Simulation summary

| Formula | System | Method | Remark | Result |
|---|---|---|---|---|
| β-Si3N4(0001) carrying 6.0 F nm⁻² and 6.0 NH nm⁻² | O atom (bonded to N and Si of the surface) of adsorbed atomic O, θ = 0.67 nm⁻² | HSE06 ΔSCF on r²SCAN+rVV10 geometries | not checked against measurements; a bond of the surface opens | oxygen 1s core-electron binding energy shift (ΔCEBE) from O bonded to 2 H in gaseous H2O -2.07 eV |
| pristine Ta(110) | ordered monolayer of the thiol C6H5F9S (R-SH → RS* + ½ H2, R = 1H,1H,2H,2H-perfluorohexyl) | rev-vdW-DF2 | not checked against measurements; a small difference, which magnifies errors | ΔE per added molecule (2.61 → 3.26 molecules/nm², ΔE < 0 favorable) -3.5 eV; ΔE per added molecule (3.26 → 3.72 molecules/nm², ΔE < 0 favorable) -2.0 eV |
| w-aluminum nitride | Zn-Ti pair (Zn_Al–Ti_Al), lowest-energy configuration for each charge state | DD-r²SCAN | not checked against measurements | lowest eigenvalue of the elastic dipole tensor in charge state +1, with the Fermi level at the VBM (positive for lattice expansion) 8.7 eV; intermediate principal component of the defect elastic dipole in charge state +1, Fermi energy at the valence-band maximum, positive for a defect that expands the host 9.2 eV; largest principal value of the elastic dipole tensor in charge state +1 with the Fermi level at the VBM (positive for lattice expansion) 10.4 eV |
| pristine W(110) | surface W atom (bonded to 10 W, and to 2 C and Ru of the adsorbate; level with the adsorbate-free surface's top heavy atom) beside intact adsorbed (2,4-dimethylpentadienyl)(ethylcyclopentadienyl)ruthenium, θ = 0.88 nm⁻² | r²SCAN on r²SCAN+rVV10 geometries | partly dissociated, with a bond stretched by over 18% | net Bader charge of the tungsten atom in the ground state 0.39 e; atoms-in-molecules (AIM) charge on W with the core vacancy present and its charge counted -0.21 e |